DFT results

RPA+rSE@PBEsol//r2SCAN+rVV10 run on H2O adsorbed on H-terminated Si(110), with one H on each top Si atom, intact molecule, surface coverage 0.80 nm^-2 (remark: not checked against measurements) finished: energy of adsorption, negative when adsorption is favorable = -0.13 eV